{"compound": "a bilayer of SnSSe (S-Sn-Se from the bottom) on SnSSe (Se-Sn-S from the bottom) in AcB AcB stacking", "system": "sites lettered from the bottom, anions in capitals", "method": "rev-vdW-DF2", "remark": "not checked against measurements; sensitive to the choice of valence shells", "E − E(AcB CbA) [meV per unit cell]": -27.58, "interlayer separation measured between the facing planes of atoms [Å]": 2.798}